Ru(NH₂OH)₂(OH)(H₂O)₃²⁺ (aq), octahedral, doublet, ligand bound by 2 amine N, protonated at O on N ×2; ligand, in any protonation state: hydroxylamine
functional: B3LYP-D4/C-PCM with no outer waters
shortest bond length from Ru to the ligand's amine N: 2.065 Å
longest bond length from Ru to the ligand's amine N: 2.071 Å
d(Ru–OH): 1.931 Å
shortest Ru–O(aqua) bond length: 2.100 Å
largest Ru–Ow bond distance: 2.144 Å